With r2SCAN, we obtain for a V_{P} center in zincblende gallium(III) phosphide [F-43m] (charge state +1) (remark: the vacancy's electrons may be shared out unevenly) a mean Bader charge on 2 Ga atoms at 2.1 Å from the defect centre of 0.52 e, a Bader charge of one Ga atom 2.6 Å from the defect center of 0.69 e, a Bader charge of one Ga atom 2.7 Å from the defect center of 0.72 e, a mean Bader charge on 2 P atoms at 3.7 Å from the defect centre of -0.78 e, a mean Bader charge on 5 P atoms at 3.8 Å from the defect centre of -0.78 e and a mean Bader charge on 5 P atoms at 3.9 Å from the defect centre of -0.78 e. With r2SCAN+rVV10, we obtain for Ga (single atom) / free-standing pristine hexagonal SiO2 bilayer (at its landing site) a Bader charge on the Ga atom of 0.17 e, a Hirshfeld magnetic moment of Ga of 0.62 μ_B, a net spin moment of 1 μ_B, a shortest gallium–oxygen distance of 2.89 Å and a shortest gallium–silicon distance of 3.48 Å. Calculations on Cl on O's site in beta-Ga2O3 [C2/m] (charge +1, on the O site with 3 Ga at 1.84 to 1.94 Å, atom: Ga with 3 O at 1.80 to 1.81 Å and 1 Cl at 2.27 Å, 2.3 Å from the defect) with r2SCAN yield a ground-state partial charge on gallium from Bader analysis of 1.86 e and a Δq_Bader(Ga) relative to the pristine bulk of -0.05 e. With r2SCAN, we obtain for the (V_{O}–N_{O}) defect complex in InGaZnO4 (indium gallium zinc oxide) [P2/m] (Ga and Zn ordered in rows, charge +1, on the O site with 2 Ga at 1.88 to 2.15 Å and 2 Zn at 1.97 Å, atom: Ga with 3 O at 1.89 Å and 1 N at 1.90 Å, 1.9 Å from the defect) a ground-state partial charge on gallium from Bader analysis of 1.76 e and a Δq_Bader(Ga) relative to the pristine bulk of -0.17 e. With r2SCAN, we obtain for one Ga atom inserted into an a-C:H network containing 36% hydrogen (in charge state 0, mean value across supercells) (remark: the glass is a bond-switching model; charge or spin leaves the guest in some cells) a Bader charge of Ga at the highest-energy point of the migration path of 0.72 e, a total spin moment at the transition state (TS) of the hop of 1 μ_B, a nearest-neighbour distance of Ga at the migration saddle point of 1.75 Å and a glass strain energy at the top of the migration barrier of 3.07 eV. Calculations on the (Ga_{i}–As_{N}) defect complex in wurtzite gallium(III) nitride [P6_3mc] (charge state +1) with r2SCAN yield a Bader charge of one Ga atom 1.2 Å from the defect center of 1.01 e, a mean Bader charge on 2 Ga atoms at 2.2 Å from the defect centre of 1.44 e, a mean Bader charge on 2 N atoms at 2.4 Å from the defect centre of -1.60 e, a Bader charge of one Ga atom 2.7 Å from the defect center of 1.44 e, a Bader charge of one Ga atom 2.8 Å from the defect center of 0.95 e and a Bader charge of one N atom 3.2 Å from the defect center of -1.60 e. Calculations on an Ga atom dissolved interstitially in amorphous Si3N4 (in the +1 charge state, mean over the most stable site of each cell) with r2SCAN (remark: a learned potential made the glass; the guest binds to a flaw of the glass in some cells) yield a Bader charge on the Ga atom of 1.05 e and a net spin moment of 0 μ_B. Calculations on a Ga_{i} center in zincblende gallium(III) arsenide (charge +1, atom: Ga with 4 As at 2.41 to 2.55 Å and 1 Ga at 2.64 Å, bonded to the defect's own Ga) with r2SCAN yield a ground-state partial charge on gallium from Bader analysis of 0.62 e and a Δq_Bader(Ga) relative to the pristine bulk of -0.05 e. With r2SCAN, we obtain for an extra Ga atom in amorphous Si4O5N2 (charge 0, mean over cells) (remark: a learned potential made the glass; charge or spin leaves the guest in some cells) a Bader net charge qB of Ga at the initial site of the migration path of 0.93 e, a net magnetic moment (spin) before the hop of 1 μ_B, a nearest-neighbor distance of Ga in the initial state of migration of 1.88 Å and a glass strain energy at the initial minimum of the migration path of 4.60 eV. Calculations on substitutional Ga on the Si site at the (6,2) double Shockley stacking fault on the (0001) plane in SiC (carborundum) [P6_3mc] (4H stacking, Zhdanov indices ordered towards the Si face, total charge -1 e) with r2SCAN (VASP) yield a Bader charge of Ga at the site nearest the fault plane of 1.3 e, a closest gallium–carbon contact at the position nearest the plane of the fault of 1.993 Å, a distance of the Ga atom from its nominal position when occupying the site nearest the fault plane of 0.00 Å, a Bader charge on Ga in the bulk-like region far from the fault of 1.3 e, a shortest nearest-neighbour distance d(Ga–C) at a site remote from the fault of 1.995 Å and an off-center displacement of Ga far from the fault of 0.00 Å. Calculations on Ga single atom on pristine InSe monolayer, free-standing (at its landing site) with r2SCAN+rVV10 yield a Bader charge on the Ga atom of 0.61 e and a shortest gallium–selenium distance of 2.88 Å. Calculations on a Ga atom (in C4H10Ga; bonded to 2 C, and to Si of the surface) of reacted GaEt3 (split into C4H10Ga (on Si) and C2H5 (on Si)) on bare Si(100) in the p(2×2) buckled-dimer reconstruction (surface concentration Γ = 0.85 nm⁻²) with r2SCAN on r2SCAN+rVV10 geometries (remark: other products may be lower) yield a Bader effective charge of gallium in the ground state of 0.94 e, a Ga Bader charge (core-hole state, incl. hole charge) of 0.88 e and an increase in the adsorbate's Bader electron population with the core hole (an overestimate of the charge transfer) of 0.67. Calculations on Ga substituting for Al at the (110) antiphase boundary in NiAl (nickel monoaluminide) [Pm-3m] (displacement vector 1/2[1-11], after lateral displacement from the ideal structure) with r2SCAN yield a Bader charge of Ga at the site nearest the fault plane of 0.05 e, a d_min(Ga–X) at the site nearest the fault plane, X = any neighboring atom of 2.463 Å, a Bader charge on Ga in the bulk-like region far from the fault of 0.18 e, a distance between Ga and its closest neighboring atom, far from the fault of 2.482 Å and a defect relaxation volume away from the fault, in the bulk-like region of 0.3 Å^3. With r2SCAN+rVV10, we obtain for single Ga atom on suspended single-layer 1H-MoS2 with one V_S in the top face (relaxed adsorption geometry, approach from above) a Bader charge on the Ga atom of 0.42 e, a Hirshfeld magnetic moment of Ga of 0.04 μ_B, a net spin moment of 1 μ_B and a shortest gallium–molybdenum distance of 3.19 Å. With r2SCAN, we obtain for an Ga atom dissolved interstitially in amorphous SiO2 (in charge state +1, mean value across supercells) (remark: a learned potential made the glass) a Bader net charge qB of Ga at the initial site of the migration path of 0.87 e, a net magnetic moment (spin) before the hop of 0 μ_B, a nearest-neighbor distance of Ga in the initial state of migration of 2.44 Å and a glass strain energy at the initial minimum of the migration path of 0.33 eV. Calculations on Ga on Zn's site at the coherent twin boundary on (111) in ZnTe [F-43m] (a rotation twin, charge +1) with r2SCAN yield a Bader charge of Ga at the site nearest the fault plane of 0.73 e, a d_min(Ga–X) at the site nearest the fault plane, X = any neighboring atom of 2.655 Å, a Bader charge on Ga in the bulk-like region far from the fault of 0.73 e and a distance between Ga and its closest neighboring atom, far from the fault of 2.652 Å.